DFT results

Task: estimate the r2SCAN+rVV10 result for Na adatom on free-standing single-layer 1H-MoS<sub>2</sub> with a 21.8° tilt boundary of 5- and 7-fold rings containing Mo-Mo bonds (remark: this method missed its lab check).
Answer: binding energy (at its deepest site, against the free atom, positive if bound) 2.95 eV, energy relative to the free atom (at the transition state for passing through) 1.76 eV, energy relative to bulk Na (at its deepest site) -1.82 eV, energy relative to bulk Na (at the transition state for passing through) 2.89 eV, energy relative to an adatom on the pristine sheet (at its deepest site) -1.46 eV and energy relative to an adatom on the pristine sheet (at the transition state for passing through) 3.26 eV

Task: estimate the r2SCAN+rVV10 result for single Al atom on freestanding monolayer 1H-MoSe<sub>2</sub> with a V_Mo defect (remark: this method missed its lab check).
Answer: binding energy (at its deepest site, against the free atom, positive if bound) 7.18 eV, energy relative to bulk Al (at its deepest site) -3.44 eV and energy relative to an adatom on the pristine sheet (at its deepest site) -5.81 eV

Task: estimate the HSE06+rVV10 on r2SCAN+rVV10 geometries result for one Ir atom on defect-free freestanding single-layer 1T-TiS<sub>2</sub> (remark: the same calculation in r2SCAN+rVV10 missed its lab check).
Answer: binding energy (at its deepest site, against the free atom, positive if bound) 5.11 eV and energy relative to the free atom (at the transition state for passing through) -3.70 eV

Task: estimate the RPBE on r2SCAN+rVV10 geometries result for one silver atom on free-standing monolayer 1H-WSe<sub>2</sub> with a vacancy of one tungsten and all its six selenium neighbours (remark: the same calculation in r2SCAN+rVV10 missed its lab check; the empty opening is metastable).
Answer: binding energy (at its deepest site, against the free atom, positive if bound) 3.33 eV and energy relative to an adatom on the pristine sheet (at its deepest site) -3.26 eV

Task: estimate the r2SCAN+rVV10 result for a single Ti atom on unsupported monolayer hexagonal BN with one B vacancy at 2% equibiaxial tensile strain (remark: this method missed its lab check).
Answer: binding energy (at its deepest site, against the free atom, positive if bound) 11.56 eV, energy relative to the free atom (at the transition state for passing through) -10.52 eV, energy relative to bulk Ti (at its deepest site) -6.69 eV, energy relative to bulk Ti (at the transition state for passing through) -5.65 eV, energy relative to an adatom on the pristine sheet (at its deepest site) -10.63 eV and energy relative to an adatom on the pristine sheet (at the transition state for passing through) -9.59 eV

Q: What does RPBE on r2SCAN+rVV10 geometries give for Al adatom on a free-standing 1H-MoS<sub>2</sub> monolayer with two neighbouring V_S2 column vacancies, top and bottom S missing in each (remark: the same calculation in r2SCAN+rVV10 missed its lab check)?
A: The binding energy (at its deepest site, against the free atom, positive if bound) is 2.42 eV, the energy relative to the free atom (at the transition state for passing through) is -1.04 eV, the energy relative to an adatom on the pristine sheet (at its deepest site) is -1.43 eV and the energy relative to an adatom on the pristine sheet (at the transition state for passing through) is -0.05 eV.

Q: What does rev-vdW-DF2 give for one Mg atom on free-standing monolayer 1H-TaS2 with O in place of one S of the upper face (remark: the same calculation in r2SCAN+rVV10 missed its lab check)?
A: The binding energy (at its deepest site, against the free atom, positive if bound) is 2.85 eV, the energy relative to the free atom (at the transition state for passing through) is 0.88 eV, the energy relative to bulk Mg (at its deepest site) is -1.48 eV, the energy relative to bulk Mg (at the transition state for passing through) is 2.25 eV, the energy relative to an adatom on the pristine sheet (at its deepest site) is -0.35 eV and the energy relative to an adatom on the pristine sheet (at the transition state for passing through) is 3.38 eV.

Task: estimate the RPBE on r2SCAN+rVV10 geometries result for one Ru atom on defect-free freestanding single-layer 1T-HfS<sub>2</sub> (remark: the same calculation in r2SCAN+rVV10 missed its lab check).
Answer: binding energy (at its deepest site, against the free atom, positive if bound) 3.97 eV and energy relative to the free atom (at the transition state for passing through) -1.68 eV

Task: estimate the r2SCAN+rVV10 result for one Sb atom on free-standing monolayer InSe with one Se vacancy in the upper face (remark: this method missed its lab check; may not be converged).
Answer: binding energy (at its deepest site, against the free atom, positive if bound) 3.01 eV, energy relative to the free atom (at the transition state for passing through) 0.23 eV, energy relative to bulk Sb (at its deepest site) -0.22 eV, energy relative to bulk Sb (at the transition state for passing through) 3.02 eV, energy relative to an adatom on the pristine sheet (at its deepest site) -2.78 eV and energy relative to an adatom on the pristine sheet (at the transition state for passing through) 0.47 eV

Task: estimate the RPBE on rev-vdW-DF2 geometries result for isolated Hf atom on a suspended pristine 1H-NbS<sub>2</sub> monolayer (remark: the same calculation in r2SCAN+rVV10 missed its lab check).
Answer: binding energy (at its deepest site, against the free atom, positive if bound) 6.88 eV and energy relative to the free atom (at the transition state for passing through) -3.84 eV

Q: What does rev-vdW-DF2 on r2SCAN+rVV10 geometries give for isolated Li atom on a suspended pristine 1H-MoSe<sub>2</sub> monolayer (remark: the same calculation in r2SCAN+rVV10 missed its lab check)?
A: The binding energy (at its deepest site, against the free atom, positive if bound) is 1.40 eV and the energy relative to the free atom (at the transition state for passing through) is 1.44 eV.

Q: What does HSE06+rVV10 on r2SCAN+rVV10 geometries give for W adatom on free-standing single-layer 1H-MoS<sub>2</sub> with a 21.8° tilt boundary of 5- and 7-fold rings containing S-S bonds (remark: the same calculation in r2SCAN+rVV10 missed its lab check)?
A: The binding energy (at its deepest site, against the free atom, positive if bound) is 9.88 eV and the energy relative to an adatom on the pristine sheet (at its deepest site) is -8.04 eV.

Task: estimate the r2SCAN+rVV10 result for one W atom adsorbed on free-standing monolayer h-BN perforated by a six-atom (one-ring) hole (remark: this method missed its lab check).
Answer: binding energy (at its deepest site, against the free atom, positive if bound) 6.77 eV, energy relative to bulk W (at its deepest site) 1.59 eV and energy relative to an adatom on the pristine sheet (at its deepest site) -6.43 eV

Task: estimate the HSE06+rVV10 on r2SCAN+rVV10 geometries result for one Cu atom on a suspended 1H-MoS<sub>2</sub> monolayer having a single upper-face S vacancy, with 4% biaxial tensile strain (remark: the same calculation in r2SCAN+rVV10 missed its lab check).
Answer: binding energy (at its deepest site, against the free atom, positive if bound) 3.46 eV and energy relative to an adatom on the pristine sheet (at its deepest site) -1.47 eV

Q: What does rev-vdW-DF2 on r2SCAN+rVV10 geometries give for single Co atom on defective monolayer h-BN (free-standing, 4-atom vacancy: one N and its three first neighbours) (remark: the same calculation in r2SCAN+rVV10 missed its lab check)?
A: The binding energy (at its deepest site, against the free atom, positive if bound) is 6.50 eV and the energy relative to an adatom on the pristine sheet (at its deepest site) is -5.94 eV.

Q: What does r2SCAN+rVV10 give for single nickel atom on free-standing graphene with a C monovacancy under a 4% biaxial tensile strain (remark: this method missed its lab check)?
A: The binding energy (at its deepest site, against the free atom, positive if bound) is 7.21 eV, the energy relative to the free atom (at the transition state for passing through) is -6.11 eV, the energy relative to bulk Ni (at its deepest site) is -2.36 eV, the energy relative to bulk Ni (at the transition state for passing through) is -1.26 eV, the energy relative to an adatom on the pristine sheet (at its deepest site) is -5.55 eV and the energy relative to an adatom on the pristine sheet (at the transition state for passing through) is -4.45 eV.

Task: estimate the HSE06+rVV10 on r2SCAN+rVV10 geometries result for one Cu atom on free-standing graphene with a six-atom hole (one ring) (remark: the same calculation in r2SCAN+rVV10 missed its lab check).
Answer: binding energy (at its deepest site, against the free atom, positive if bound) 4.64 eV and energy relative to an adatom on the pristine sheet (at its deepest site) -4.38 eV

Q: What does HSE06-D3(BJ) on r2SCAN+rVV10 geometries give for one N atom on free-standing monolayer h-BN with a single N vacancy (the relaxed defect's two sides differ, and one is called the upper) (remark: barely checked against measurements)?
A: The binding energy (at its deepest site, against the free atom, positive if bound) is 13.06 eV, the energy relative to ½ N2 (at its deepest site) is -8.19 eV and the energy relative to an adatom on the pristine sheet (at its deepest site) is -12.86 eV.

Q: What does r2SCAN+rVV10 give for one Ta atom on free-standing monolayer 1H-WSe2 with two Se vacancies, one in each face and as close as they can be (remark: this method missed its lab check)?
A: The binding energy (at its deepest site, against the free atom, positive if bound) is 6.03 eV, the energy relative to the free atom (at the transition state for passing through) is -3.87 eV, the energy relative to bulk Ta (at its deepest site) is 2.27 eV, the energy relative to bulk Ta (at the transition state for passing through) is 4.43 eV, the energy relative to an adatom on the pristine sheet (at its deepest site) is -4.04 eV and the energy relative to an adatom on the pristine sheet (at the transition state for passing through) is -1.89 eV.

Task: estimate the rev-vdW-DF2 on r2SCAN+rVV10 geometries result for one Ni atom on free-standing pristine monolayer 1T-TiS2 (remark: the same calculation in r2SCAN+rVV10 missed its lab check).
Answer: binding energy (at its deepest site, against the free atom, positive if bound) 4.78 eV and energy relative to the free atom (at the transition state for passing through) -2.80 eV

Task: estimate the rev-vdW-DF2 result for isolated Bi atom on a suspended pristine 1H-NbS<sub>2</sub> monolayer (remark: the same calculation in r2SCAN+rVV10 missed its lab check).
Answer: binding energy (at its deepest site, against the free atom, positive if bound) 2.84 eV, energy relative to the free atom (at the transition state for passing through) 2.35 eV, energy relative to bulk Bi (at its deepest site) -0.06 eV and energy relative to bulk Bi (at the transition state for passing through) 5.13 eV

Q: What does r²SCAN give for interstitial H paired with F substituting for Cu in copper (Fm-3m) (2.76 Å pair in a 108-site cell, 3 host atoms common to both first shells, H–Cu coordination number 6) (remark: not checked against measurements)?
A: The binding energy (positive if they attract) is 0.069 eV.

Q: What does rev-vdW-DF2 on r2SCAN+rVV10 geometries give for Fe adatom on free-standing 1H-phase MoS<sub>2</sub> monolayer with three missing S columns about a single ring (remark: the same calculation in r2SCAN+rVV10 missed its lab check)?
A: The binding energy (at its deepest site, against the free atom, positive if bound) is 4.93 eV, the energy relative to the free atom (at the transition state for passing through) is -4.02 eV, the energy relative to an adatom on the pristine sheet (at its deepest site) is -2.64 eV and the energy relative to an adatom on the pristine sheet (at the transition state for passing through) is -1.74 eV.

Task: estimate the r2SCAN+rVV10 result for one Al adatom on unsupported graphene with a divacancy whose 4 edge carbons are replaced in alternation by N and O (remark: this method missed its lab check).
Answer: binding energy (at its deepest site, against the free atom, positive if bound) 3.89 eV, energy relative to bulk Al (at its deepest site) -0.15 eV and energy relative to an adatom on the pristine sheet (at its deepest site) -2.82 eV

Q: What does r2SCAN+rVV10 give for one In atom on suspended single-layer 1H-MoS<sub>2</sub> with one O substituting for S on the upper side (remark: this method missed its lab check)?
A: The binding energy (at its deepest site, against the free atom, positive if bound) is 1.86 eV, the energy relative to the free atom (at the transition state for passing through) is 5.01 eV, the energy relative to bulk In (at its deepest site) is 0.79 eV, the energy relative to bulk In (at the transition state for passing through) is 7.66 eV, the energy relative to an adatom on the pristine sheet (at its deepest site) is -0.46 eV and the energy relative to an adatom on the pristine sheet (at the transition state for passing through) is 6.41 eV.

Task: estimate the rev-vdW-DF2 on r2SCAN+rVV10 geometries result for single Au atom on suspended 1H-MoS<sub>2</sub> monolayer with a nearest opposite-face pair of S vacancies at 2% biaxial tension (remark: the same calculation in r2SCAN+rVV10 missed its lab check).
Answer: binding energy (at its deepest site, against the free atom, positive if bound) 3.02 eV and energy relative to an adatom on the pristine sheet (at its deepest site) -2.11 eV

Q: What does rev-vdW-DF2 on r2SCAN+rVV10 geometries give for a lone Sr atom on free-standing defective graphene with a two-atom vacancy (remark: the same calculation in r2SCAN+rVV10 missed its lab check)?
A: The binding energy (at its deepest site, against the free atom, positive if bound) is 2.79 eV, the energy relative to the free atom (at the transition state for passing through) is 1.83 eV, the energy relative to an adatom on the pristine sheet (at its deepest site) is -1.86 eV and the energy relative to an adatom on the pristine sheet (at the transition state for passing through) is 2.76 eV.

Q: What does r2SCAN+rVV10 give for one Ga atom on substrate-free monolayer 1H-MoS<sub>2</sub> with a Mo-centred vacancy including three of its first-shell S atoms (cut from the top face) (remark: this method missed its lab check)?
A: The binding energy (at its deepest site, against the free atom, positive if bound) is 3.26 eV, the energy relative to the free atom (at the transition state for passing through) is -2.38 eV, the energy relative to bulk Ga (at its deepest site) is -0.23 eV, the energy relative to bulk Ga (at the transition state for passing through) is 0.65 eV, the energy relative to an adatom on the pristine sheet (at its deepest site) is -1.84 eV and the energy relative to an adatom on the pristine sheet (at the transition state for passing through) is -0.96 eV.

Task: estimate the RPBE on r2SCAN+rVV10 geometries result for one lithium atom on free-standing monolayer 1H-MoS<sub>2</sub> with a vacancy of one molybdenum and all its six sulfur neighbours (remark: the same calculation in r2SCAN+rVV10 missed its lab check; the empty opening is metastable).
Answer: binding energy (at its deepest site, against the free atom, positive if bound) 3.08 eV, energy relative to the free atom (at the transition state for passing through) -3.01 eV, energy relative to an adatom on the pristine sheet (at its deepest site) -1.67 eV and energy relative to an adatom on the pristine sheet (at the transition state for passing through) -1.61 eV

Q: What does HSE06+rVV10 on r2SCAN+rVV10 geometries give for one Mn atom on free-standing monolayer 1H-WS2 with two neighbouring S vacancies in the upper face (remark: the same calculation in r2SCAN+rVV10 missed its lab check)?
A: The binding energy (at its deepest site, against the free atom, positive if bound) is 2.91 eV, the energy relative to the free atom (at the transition state for passing through) is 2.01 eV, the energy relative to an adatom on the pristine sheet (at its deepest site) is -2.58 eV and the energy relative to an adatom on the pristine sheet (at the transition state for passing through) is 2.34 eV.

Task: estimate the RPBE-D3(0) on r2SCAN+rVV10 geometries result for a single Br atom on freestanding graphene with a pore formed by removing one C₆ ring and replacing the 6 edge atoms with O (remark: barely checked against measurements).
Answer: binding energy (at its deepest site, against the free atom, positive if bound) 0.91 eV and energy relative to ½ Br2 (at its deepest site) 0.20 eV

Task: estimate the r2SCAN+rVV10 result for single ruthenium atom on free-standing graphene with a C monovacancy under a 6% biaxial tensile strain (remark: this method missed its lab check).
Answer: binding energy (at its deepest site, against the free atom, positive if bound) 9.44 eV, energy relative to the free atom (at the transition state for passing through) -8.05 eV, energy relative to bulk Ru (at its deepest site) -2.77 eV, energy relative to bulk Ru (at the transition state for passing through) -1.37 eV, energy relative to an adatom on the pristine sheet (at its deepest site) -7.23 eV and energy relative to an adatom on the pristine sheet (at the transition state for passing through) -5.83 eV